Computed values

According to B3PW91, rhombohedral Cd3HgTe4 in R3m (under uniaxial strain of +0.75% in the [1-100] direction) has a calculated smallest direct gap of 1.113 eV. Experimentally, Cd0.75Hg0.25Te (alloy, F-43m) has an optical gap of 1.15 eV (film, electrodeposited as x = 0.72, annealed at 300 C with Hg loss, optical absorption).
According to r²SCAN0, rhombohedral CaGa2As2 in R-3m has a calculated smallest direct gap of 1.193 eV.
At the PBE0 level, MgCN2 in R-3m (+1.5% shear strain between [11-20] and [1-100]) shows a calculated smallest direct gap of 6.592 eV, an energy relative to the unstrained structure of 0.404 meV/atom and a shearing stress (τ) of 0.791 GPa.
At the HSE level, beta-SrCN2 shows a calculated smallest direct gap of 5.363 eV.